First-principles data

r2SCAN run on ditungsten nitride [P6_3/mmc] finished: CIELAB a* − b* = -4.7